Simulation summary

Crystal; Space group; Functional; Result
ZrBaCl6; C2/c; r²SCAN+rVV10; "Bader volume averaged over Ba sites 26.0 Å^3; Bader volume averaged over Zr sites 11.5 Å^3; Bader volume averaged over Cl sites 31.7 Å^3"
V2WPd; Cmmm; r2SCAN meta-GGA; "bare Drude plasma energy 4.27 eV; lowest principal unscreened plasma frequency 3.16 eV; lowest plasmon frequency 10.96 eV; −Re(ε)/Im(ε) at a wavelength of 633 nm 0.01; solar absorptance of an opaque sample 37 %; VLT (10 nm film) 15 %"